Computed values

With DFT (r2SCAN), we obtain for Ti substituting for Sc at the coincidence interface of Al₃Sc(111) with N-terminated WC-type TaN(0001) (1 solute per 0.87 nm², 1:4 surface unit cell match, twist angle 0°, TaN strain -1.6% and -1.6%) (remark: not checked against measurements; an idealized interface, with no sites tried inside the TaN; the conductor would break within itself first; the fracture surfaces are metastable) a substitutional-solute segregation energy to the Al₃Sc fracture surface from bulk Al₃Sc (negative for favorable segregation) of -0.25 eV. With DFT (r2SCAN), we obtain for Ti substituting for Sc at the coincidence interface of Al₃Sc(111) with N-terminated wurtzite AlN(0001̄) (1 solute per 1.16 nm², 4:13 surface unit cell match, twist angle 13.9°, AlN strain 3.2% and 3.2%) (remark: not checked against measurements; an idealized interface, with no sites tried inside the AlN; the conductor would break within itself first; the fracture surfaces are metastable) a substitutional-solute segregation energy to the Al₃Sc fracture surface from bulk Al₃Sc (negative for favorable segregation) of -0.22 eV.